First-principles data

Compound & Symmetry & Functional & V/N [A^3/atom] \\
\hline
triclinic WOI$_{2}$ & P-1, #2 & HSE06+D3 & 31 \\
LaMg2MnGaP4 & Pnma & r²SCAN+rVV10 & 23 \\